{"formula": "(100)-oriented monoclinic Sr3Ge2Se7 surface", "sg": "P21/c, No. 14", "xc": "r2SCAN+rVV10", "specific surface energy [J/m²]": 0.44}